formula, symmetry, functional, electric field gradient Vzz at Ba [×10²¹ V/m²], Ba-site field-gradient asymmetry parameter, Ba quadrupolar coupling magnitude [MHz], highest NQR transition frequency for Ba [MHz]
Na₂BaUF₈, P1, r²SCAN+U, 8.05, 0.41, 45.9, 23.6